Task: estimate the r2SCAN result for a Ge(111) slab (19.7 Å thick hydrogen-passivated film) (remark: doubtful: it includes the strain energy of another functional's geometry).
Answer: surface formation energy with respect to the bulk and H2 molecules 0.315 J/m²

Task: estimate the PBE result for a Si(110) slab (5.8 Å thick hydrogen-passivated film).
Answer: surface formation energy with respect to the bulk and H2 molecules 0.134 J/m²

Q: What does r2SCAN give for a SnGe(110) slab in F-43m (11.0 Å thick hydrogen-passivated film) (remark: doubtful: it includes the strain energy of another functional's geometry)?
A: The surface formation energy with respect to the bulk and H2 molecules is 0.426 J/m².

Task: estimate the PW91 result for the (10-10) surface of 4H-SiC in P63mc (10.7 Å film, hydrogen-capped) (remark: doubtful: it includes the strain energy of another functional's geometry).
Answer: surface formation energy with respect to the bulk and H2 molecules -0.095 J/m²

Q: What does PET-MAD-S 1.6 (machine-learned potential) give for a Sn2SiGe3(11-20) slab in P3m1 (8.4 Å thick hydrogen-passivated film)?
A: The surface formation energy with respect to the bulk and H2 molecules is 0.415 J/m².

Q: What does PBEsol give for a zinc-blende SiGe(110) slab (11.9 Å thick hydrogen-passivated film) (remark: doubtful: it includes the strain energy of another functional's geometry)?
A: The surface formation energy with respect to the bulk and H2 molecules is 0.254 J/m².

Q: What does PBE give for the (110) surface of cubic diamond (C) (16.4 Å thick hydrogen-passivated film)?
A: The surface formation energy with respect to the bulk and H2 molecules is -0.807 J/m².

Task: estimate the PBEsol result for a SnSi2Ge3(010) slab in Cm (8.1 Å thick hydrogen-passivated film).
Answer: surface formation energy with respect to the bulk and H2 molecules 0.287 J/m²

Task: estimate the PBEsol result for the (111) surface of alpha-Sn in Fd-3m (3.8 Å film, hydrogen-capped).
Answer: surface formation energy with respect to the bulk and H2 molecules 0.357 J/m²